Task: estimate the r2SCAN+rVV10 result for P21/c Hf0.5Zr0.5O2 with 12.5% of the cations replaced by Al, charge-balanced by O vacancies at 3.12% site concentration (Hf14Zr14Al4O62 SQS supercell, one configuration, matched to the polar phase's (001) plane at -2% biaxial strain, own lowest-energy orientation).
Answer: effective coordination number of oxygen 3.2 and average length of bonds to O 2.074 Å

Q: What does rev-vdW-DF2 give for Si3H8 adsorbed on Ni/Si-terminated NiSi(111) precovered with 1.9 (Cp) per nm² (1.54 nm² cell) (remark: this method missed its lab check on clean surfaces; an adsorbed state may be short-lived; the clean surface's cell may differ in width)?
A: The ΔE_ads relative to the clean surface (positive = weaker adsorption) is 0.00 eV.

Q: What does DFT-PBEsol give for wurtzite AlN with a Sc cation site fraction of 16.7% and every dopant column along c fully occupied (Al40Sc8N48 supercell, zero stress)?
A: The unit-cell parameter a is 3.188 Å and the c lattice parameter is 4.991 Å.

Task: estimate the DFT-HSE06 result for Zr3Te (space group I-4) (r2SCAN-relaxed structure).
Answer: average Fermi velocity 2.13 ×10⁵ m/s

Q: What does DFT-r2SCAN give for interstitial H in monoclinic HfO2 (space group P21/c) (charge -1)?
A: The minimum principal value of the onsite force-constant tensor Φ_ii of the hydrogen atom is 3.2 eV/Å², the middle eigenvalue of the on-site force-constant matrix of H is 7.2 eV/Å² and the largest eigenvalue of the on-site force-constant matrix of H is 8.7 eV/Å².

Q: What does HSE06 ΔSCF give for an O atom (bonded to 2 Si at 1.58 to 1.71 Å with an angle of 131°; 2.6 Å from the defect's centre; 0.9 Å into the amorphous SiO2 from the interface at the Si face (0001) of 4H-SiC) at an O vacancy (charge +2; 0.9 Å into the amorphous SiO2 from the interface at the Si face (0001) of 4H-SiC) in a stack of nitrided SiO2 film on the polar 4H-SiC surfaces (remark: atoms' shifts narrowly missed their lab check; one small model of the interface)?
A: The O 1s BE shift vs. the same atom without the defect is 2.19 eV.

Task: estimate the r2SCAN+rVV10 result for the ligand transfer F* + SiHCl(CH3)2 → Cl* + SiHF(CH3)2, which hands Cl to a top In atom (originally bonded to 3 O and 3 F) on fluorinated In2O3(111) surface of the bixbyite phase at a F coverage of 3.4 nm⁻² (1.78 nm^2 surface supercell).
Answer: new chlorine–indium bond length in the product 2.62 Å

Task: estimate the r2SCAN+rVV10//rev-vdW-DF2 result for CHCCHCHC* → CHCCH* + CHC* on Cu(111) (remark: not checked against measurements).
Answer: ΔE of reaction with adsorbates at infinite separation 0.82 eV

Task: estimate the ωB97M-V/SMD//B3LYP-D4 result for the aqueous cleavage of the Si-N bond of Si(NHSiH3)2F-NHSiH3 (a cluster model of silicon nitride) by H2O2 (keeping its O-O bond) (3 further explicit waters, etchant at 1 mol/L, associative path) (remark: this method missed its lab check; in ωB97M-V/SMD it lies below a neighboring minimum, so is no barrier from that side).
Answer: ΔG_TS1 referenced to the separate reactants (Si–O bond making and H transfer, T = 25 °C) 57.5 kJ mol⁻¹ and Gibbs free energy of the second transition state (H transfer) relative to the separated reactants at 25 °C 60.5 kJ mol⁻¹

Task: estimate the DD-PBE0 on HSE06 geometries result for a missing Al atom in AlN (charge 0, spin 3/2, about C3v symmetry, nucleus: Al with 4 N at 1.86 to 1.91 Å, 3.13 Å from the atom with the most spin, mean of 3 alike).
Answer: ²⁷Al C_Q 4.05 MHz and atomic spin population (Voronoi partitioning) -0.002 electrons

Q: What does optB88-vdW//rev-vdW-DF2 give for the elementary step CH3* → CH2* + H* over the silicon-terminated (021) facet of C49-phase TiSi2 (axis convention a < c < b) (remark: not checked against measurements)?
A: The ΔE of reaction with adsorbates at infinite separation is 0.41 eV.

Q: What does r2SCAN on rescaled PBEsol geometries give for a free-standing 0.58 nm diameter [0001] nanowire of Co (space group P63/mmc) (10 atoms per repeat) (remark: this method missed its lab check on elements' work functions)?
A: The work function Φ is 4.48 eV.

Q: What does CCSD(T)//ωB97X-D3(BJ) give for the gas-phase dissociative ionization e⁻ + AlMe3(NHMe2) → AlMe2(NHMe2)⁺ + CH3 + 2 e⁻ (remark: not checked against measurements)?
A: The thermochemical threshold E_th(0 K) is 8.42 eV.

Task: estimate the DFT-r2SCAN result for an O vacancy with added H near the interface of orthorhombic Hf0.5Zr0.5O2(100) on amorphous SiO2 (0.7 Å beyond interface 1, inside orthorhombic Hf0.5Zr0.5O2) (remark: one site in one model; shallow levels aren't counted; the passivant doesn't stay bonded at the defect; includes a wider rearrangement of the stack; its depth differs with its charge).
Answer: stable charge state with the Fermi level at the VBM of orthorhombic Hf0.5Zr0.5O2 3 e and lowest-energy charge state with the Fermi level at the conduction-band minimum of orthorhombic Hf0.5Zr0.5O2 1 e

Task: estimate the rev-vdW-DF2 result for Al/Co-terminated CoAl(110) with adsorbed Al(CH3)2 (remark: some starts fell apart, so it may be short-lived).
Answer: q_ads (Bader) 0.44 e, Δφ on adsorption at 0.91 nm² per adsorbate -0.01 eV and highest harmonic vibrational frequency of the adsorbate 2981 cm-1

Task: estimate the B3LYP-D4/C-PCM result for the second intermediate in the aqueous cleavage of the Si-Si bond of Si(OH)3-SiH2OH (a cluster model of silicon) by HF (3 further explicit waters, etchant at 1 mol/L, associative path; at this point: with the bond broken and a new group on the center).
Answer: Si-Si bond distance (bond to the leaving group) 4.065 Å, length of the new Si-F bond 1.612 Å and angle between the newly formed bond and the leaving-group bond 153 degrees

Task: estimate the RPBE ΔSCF on r2SCAN+rVV10 geometries result for a C atom (bonded to 2 H, C and Ga) of intact adsorbed GaEt3 on adsorbate-free Mo (110) facet (coverage 0.89 × 10¹⁴ cm⁻²) (remark: not checked against measurements; at best metastable, as a reacted form is lower).
Answer: core-level C 1s binding-energy shift (relative to C bonded to 2 H, C and Ga in gaseous GaEt3, after adding the adsorbate-free surface's work function) -1.23 eV

Q: What does RPBE//r2SCAN+rVV10 give for the reaction N-H* + SiH2Cl2 → N-SiH2Cl* + HCl (first ligand exchange) on Si(100)-2×1 covered by NH2 and H (one each per dimer), same-side NH2 arrangement along the dimer row (periodic surface cell, 1.18 nm²) (remark: not checked against measurements)?
A: The E_ads before reaction (negative = bound) is 0.21 eV, the reaction energy with both reactants and products at infinite separation is 0.45 eV, the E_rxn at the most stable site found (separated products vs. separated reactants) is 0.45 eV, the energy change from separated reactants to products still adsorbed on the surface is 0.73 eV and the product desorption energy is -0.27 eV.

Task: estimate the DFT-r2SCAN result for H at an interstitial site in Ir (space group Fm-3m) (competing low-energy geometry, H–Ir coordination number 4, d(H–nearest ideal Ir site) = 1.67 Å).
Answer: energy quantum of the softest of the three localised hydrogen vibrations with the host held fixed 163 meV, energy quantum of the second-highest of the three localised hydrogen vibrations with the host held fixed 163 meV and vibrational quantum hν of H in a rigid host (stiffest of three modes) 163 meV

Q: What does ωB97M-V/SMD//B3LYP-D4 give for the third transition state in the aqueous cleavage of the Si-N bond of Si(NH2)3-N(SiH3)2 (a cluster model of silicon nitride) by water (3 further explicit waters, in pure water, associative path; at this point: Si-N breaks)?
A: The Wiberg bond index (WBI) for the Si-N bond to the departing group is 0.18, the IAO charge on the central Si atom is 1.76 e and the leaving N atom charge (IAO) is -1.16 e.

Task: estimate the PBE0-D3(BJ)/SMD//B3LYP-D4 with no outer waters result for the aqueous conversion of [Cu(C2H5O7P2)(OH)(H2O)2]²⁻ (square pyramidal, doublet, ligand bound by 2 phosphoryl O, protonated at alcohol O and phosphoryl O) to [Cu(C2H5O7P2)(OH)(H2O)2]²⁻ (square planar, doublet, ligand bound by 1 phosphoryl O, protonated at alcohol O and phosphoryl O) (ligand, in any protonation state: 1-hydroxyethane-1,1-diphosphonate) (remark: not checked against measurements).
Answer: ΔG°(25 °C) 13.7 kJ mol⁻¹

Q: What does HSE06-D3(BJ)//r2SCAN+rVV10 with a CCSD(T) cluster correction give for the reaction O-MoCl4* + SiH4 → O-MoHCl3* + SiH3Cl (ligand swap with a co-reactant; following O-H* + MoCl5 → O-MoCl4* + HCl; the grafted Mo is bonded to one O of the surface) on α-cristobalite SiO2(101) with 4.9 Q3 silanols (single Si-OH) per nm² (periodic surface cell, 1.63 nm²) (remark: not checked against measurements)?
A: The activation barrier from the adsorbed state is 0.65 eV, the apparent barrier referenced to separated reactants is 0.47 eV, the reverse activation barrier measured from the adsorbed final state is 1.00 eV and the overall reaction barrier, maximum energy rise from any state to a subsequent state, including product desorption is 0.65 eV.

Q: What does r2SCAN on HSE06 geometries give for a vacancy of Zn next to a vacancy of Zn in InGaZnO4 (space group P2/m) (Ga and Zn ordered in rows, charge -1, spin 1/2, about C1 symmetry, nucleus: In with 6 O at 2.07 to 2.30 Å, 3.9 Å from the atom with the most spin)?
A: The e²Qq/h of ¹¹⁵In is -235 MHz and the atomic spin population (Voronoi partitioning) is 0.000 electrons.

Q: What does r2SCAN+rVV10 give for the short-circuited Pt/PbTiO3/Pt heterostructure (tetragonal P4mm film, all layers (001)-oriented) (13 cation planes thick, ending in PbO, fcc Pt strained to fit the film, abrupt single-domain model, planes counted from the interface that the polarization points away from) (remark: not checked against measurements)?
A: The mean cation Bader charge q_Bader in cation plane 1 is 1.43 e, the mean cation Bader charge q_Bader in cation plane 2 is 2.29 e, the mean cation Bader charge q_Bader in cation plane 3 is 1.43 e, the mean cation Bader charge q_Bader in cation plane 4 is 2.29 e, the mean cation Bader charge q_Bader in cation plane 5 is 1.43 e and the mean cation Bader charge q_Bader in cation plane 6 is 2.29 e.